Calculated properties

Formula; Space group; System; Method; Quadrupole coupling constant CQ(²⁷Al) [MHz]; Asymmetry parameter η; net unpaired spin inside the atomic Voronoi polyhedron [electrons]; Site-projected net spin of s character (PAW sphere) [electrons]; Np↑ − Np↓ in the atom's PAW sphere [electrons]; d-orbital spin population in the atom's PAW sphere [electrons]
wurtzite aluminium nitride; No. 186; Hf_Al-Ca_Al pair, charge +1, spin 1/2, about C1 symmetry, nucleus: Al with 4 N at 1.85 to 1.94 Å, 1.94 Å from the atom with the most spin; HSE06; 9.69; 0.38; -0.001; -0.002; -0.005; 0.003